First-principles data

Compound & System & Functional & Remark & Result \\
\hline
NO adsorbed on Si-terminated tetragonal MoSi$_{2}$(112) & cell cross-section 1.24 nm^2 & r2SCAN+rVV10//rev-vdW-DF2 & not checked against measurements; the surface itself rearranges & mean adsorption energy per adsorbate at 3.2 per nm² (negative values mean binding) -2.69 eV; mean adsorption energy per adsorbate at 4.8 per nm² (negative values mean binding) -2.71 eV; mean adsorption energy per adsorbate at 9.7 per nm² (negative values mean binding) -2.60 eV \\
an adlayer of NO on Al-terminated γ-TiAl(110) & 1.37 nm² cell & optB88-vdW//rev-vdW-DF2 & not checked against measurements; at best metastable in rev-vdW-DF2 & mean adsorption energy per adsorbate at 4.4 per nm² (negative values mean binding) -3.51 eV; mean adsorption energy per adsorbate at 9.5 per nm² (negative values mean binding) -3.08 eV \\
NH$_{3}$ adlayer on the Ru(10-15) surface & cell cross-section 1.35 nm^2 & optB88-vdW//rev-vdW-DF2 & at best metastable in rev-vdW-DF2; the program warned about an electronic state & mean adsorption energy per adsorbate at 8.9 per nm² (negative values mean binding) -0.64 eV \\
an adlayer of AlCl on Al-terminated Al3Ta(110) & 1.4 nm² cell & rev-vdW-DF2 & not checked against measurements; at best metastable in rev-vdW-DF2 & mean adsorption energy per adsorbate at 0.7 per nm² (negative values mean binding) -1.48 eV; mean adsorption energy per adsorbate at 7.2 per nm² (negative values mean binding) -1.91 eV; mean adsorption energy per adsorbate at 10.8 per nm² (negative values mean binding) -1.70 eV; mean adsorption energy per adsorbate at 11.5 per nm² (negative values mean binding) -1.58 eV \\
CH$_{3}$ adsorbate layer on Si-terminated IrSi(011), indexed with b < a < c & cell cross-section 1.57 nm^2 & optB88-vdW//rev-vdW-DF2 & not checked against measurements; the surface itself rearranges; a forced packing, past saturation & mean adsorption energy per adsorbate at 12.7 per nm² (negative values mean binding) -1.45 eV \\
adsorbed CO on the Ni/Si-terminated (111) surface of NiSi & cell cross-section 1.16 nm^2 & optB88-vdW//rev-vdW-DF2 & not checked against measurements; a forced packing, past saturation & mean adsorption energy per adsorbate at 11.2 per nm² (negative values mean binding) -0.73 eV \\
Al-terminated Al$_{3}$Ti(110) with an adlayer of NH$_{3}$ & cell cross-section 1.4 nm^2 & RPBE//rev-vdW-DF2 & not checked against measurements; at best metastable in rev-vdW-DF2 & mean adsorption energy per adsorbate at 5.7 per nm² (negative values mean binding) -0.12 eV \\
CH$_{3}$ adsorbed on Si-terminated tetragonal WSi$_{2}$(112) & cell cross-section 1.24 nm^2 & RPBE//rev-vdW-DF2 & not checked against measurements; the surface itself rearranges & mean adsorption energy per adsorbate at 6.4 per nm² (negative values mean binding) -2.00 eV; mean adsorption energy per adsorbate at 8.0 per nm² (negative values mean binding) -1.74 eV; mean adsorption energy per adsorbate at 9.6 per nm² (negative values mean binding) -1.49 eV \\
an adlayer of CH3 on N-terminated ε-TaN(10-11) & 1.12 nm² cell & optB88-vdW//rev-vdW-DF2 & not checked against measurements; at best metastable in rev-vdW-DF2; a forced packing, past saturation & mean adsorption energy per adsorbate at 14.3 per nm² (negative values mean binding) -0.85 eV \\
molybdenum (110) substrate carrying an adsorbed layer of atomic zinc & cell cross-section 1.12 nm^2 & RPBE//rev-vdW-DF2 & not checked against measurements; lies above a mixture of thinner and denser layers in rev-vdW-DF2 & mean adsorption energy per adsorbate at 2.7 per nm² (negative values mean binding) -1.18 eV; mean adsorption energy per adsorbate at 5.3 per nm² (negative values mean binding) -1.26 eV; mean adsorption energy per adsorbate at 8.0 per nm² (negative values mean binding) -1.31 eV; mean adsorption energy per adsorbate at 10.7 per nm² (negative values mean binding) -1.35 eV \\
an adlayer of CO on Rh(211) & 1.07 nm² cell & RPBE//rev-vdW-DF2 & - & mean adsorption energy per adsorbate at 14.1 per nm² (negative values mean binding) -0.97 eV; mean adsorption energy per adsorbate at 15.0 per nm² (negative values mean binding) -0.84 eV \\
AlCl adlayer on the Co(0001) surface & cell cross-section 0.85 nm^2 & r2SCAN+rVV10//rev-vdW-DF2 & not checked against measurements; lies above a mixture of thinner and denser layers in rev-vdW-DF2; its magnetic state may differ from rev-vdW-DF2's & mean adsorption energy per adsorbate at 4.7 per nm² (negative values mean binding) -3.11 eV \\
an adlayer of CH3 on Co/Si-terminated CoSi(100) & 1.17 nm² cell & optB88-vdW//rev-vdW-DF2 & not checked against measurements & mean adsorption energy per adsorbate at 0.9 per nm² (negative values mean binding) -2.23 eV; mean adsorption energy per adsorbate at 3.4 per nm² (negative values mean binding) -2.22 eV; mean adsorption energy per adsorbate at 5.1 per nm² (negative values mean binding) -2.19 eV; mean adsorption energy per adsorbate at 6.8 per nm² (negative values mean binding) -2.09 eV; mean adsorption energy per adsorbate at 8.5 per nm² (negative values mean binding) -1.98 eV; mean adsorption energy per adsorbate at 10.2 per nm² (negative values mean binding) -1.75 eV \\
an adlayer of CH3 on Si-terminated CoSi2(111) & 1.12 nm² cell & r2SCAN+rVV10//rev-vdW-DF2 & not checked against measurements & mean adsorption energy per adsorbate at 0.9 per nm² (negative values mean binding) -2.34 eV \\
an adlayer of N(CH3)3 on Al/Ni-terminated NiAl(110) & 0.94 nm² cell & rev-vdW-DF2 & not checked against measurements & mean adsorption energy per adsorbate at 1.1 per nm² (negative values mean binding) -1.01 eV; mean adsorption energy per adsorbate at 2.1 per nm² (negative values mean binding) -0.89 eV \\
adlayer of dmbd on Ru/Si-terminated CsCl-type RuSi(110) & 0.97 nm² cell, dmbd: 2,3-dimethylbutadiene & optB88-vdW//rev-vdW-DF2 & not checked against measurements & mean adsorption energy per adsorbate at 1.0 per nm² (negative values mean binding) -1.41 eV; mean adsorption energy per adsorbate at 2.1 per nm² (negative values mean binding) -1.13 eV; mean adsorption energy per adsorbate at 3.1 per nm² (negative values mean binding) -0.78 eV \\